Within PET-OMat-S (machine-learned potential), Sb substituting for Ag in RhAgF6 (space group R-3) (1 in 4) is found to have a substitutional energy of -4.05 eV.
Within LDA, Se_{Te} (next to 1 Bi and 5 Sn) in Sn4BiTe5 (space group I4/m, no. 87) (on 1 of 15 sublattice sites) is found to have a substitutional energy of -0.16 eV.
Within SevenNet-l3i5 (machine-learned potential), Sb substituting for Si (6-fold site) in Fe3Al2Si3 (space group P-1) (1 in 12) is found to have a substitutional energy of 1.30 eV.
Sb_{Bi} in Cu3BiS4 (space group Pmn2_1, no. 31) (on 1 of 4 sublattice sites) was studied in GGA-PBEsol, where its substitutional energy equals -0.04 eV.
Within r²SCAN+SOC, S_{As} in Cu2HfAs2 (space group P-3m1, no. 164) (on 1 of 18 sublattice sites) (remark: doubtful: it includes the strain energy of another functional's geometry) is found to have a substitutional energy of -0.15 eV.
Y_{Sr} in Ba5Sr4Ca4 (space group P-1, no. 2) (on 1 of 8 sublattice sites) was studied in vdW-DF2 (remark: doubtful: it includes the strain energy of another functional's geometry), where its substitutional energy equals 0.43 eV.
Within PET-OMat-S+D3(BJ) (machine-learned potential), Nb_{Ta} in TaCl4 (tantalum tetrachloride) (space group C2/m, no. 12) (on 1 of 12 sublattice sites) is found to have a substitutional energy of 0.28 eV.
Within r²SCAN, Si_{As} in AlAs (aluminum arsenide) (space group P4_2/mnm, no. 136) (on 1 of 16 sublattice sites) is found to have a substitutional energy of 2.48 eV.
Sb_{Te} in Sr2OTe (space group Cmcm, no. 63) (on 1 of 8 sublattice sites) was studied in GGA-PBEsol, where its substitutional energy equals 2.12 eV.
Within LDA, Cr substituting for Mn in MnPtSe4 (space group C2/m) (1 in 6) (remark: not the ground state; doubtful: it includes the strain energy of another functional's geometry) is found to have a substitutional energy of -0.17 eV.
Within r²SCAN, V substituting for Cr in C15 NbCr2 (space group Fd-3m) (1 in 16) is found to have a substitutional energy of -0.55 eV.
Sb substituting for P in LaPS (space group Pnma) (1 in 8) was studied in PET-OMat-S (machine-learned potential), where its substitutional energy equals 0.47 eV.